Q: What does vdW-DF-cx give for PbTiF6 (Fm-3m)?
A: The volume per atom is 20.4 Å3/atom.

Q: What does vdW-DF3-opt1 give for MgLiCuZn (F-43m)?
A: The DOS within ~0.2 eV of EF is 0.308 states/eV per atom and the average Fermi velocity is 10.87 10⁵ m/s.

Task: estimate the LDA result for N (C2221) (remark: doubtful: the cell isn't fully relaxed).
Answer: volume per atom 15.0 Å3/atom

Q: What does r2SCAN give for CsClI6 (R-3m) (remark: without LO-TO splitting)?
A: The highest Γ-point phonon frequency is 191 cm⁻¹.